Simulation summary

aluminum (110) surface, bare before adsorption, with 13.3 × 10¹⁴ Cl atoms/cm² adsorbed, removal of one surface atom as AlCl3(g), surface unit cell of 0.90 nm²
functional: RPBE//r2SCAN+rVV10
remark: not checked against measurements; a rebuilt layer, which a real surface needn't reach; an upper bound
lowest-energy removal cost among the sites examined, any ligands taken off the surface: -0.16 eV

interstitial hydrogen near the interface between amorphous HfO₂ and the underlying amorphous In₂O₃, 1.7 Å from interface 2 in a-In₂O₃, bonded to 1 O for q = +1 and to 2 In for q = -1
functional: HISS
remark: one site in one model; one charge is only metastable; the same calculation in HSE06 missed its lab check
(+1/-1) charge transition level above the VBM of amorphous In₂O₃: 4.45 eV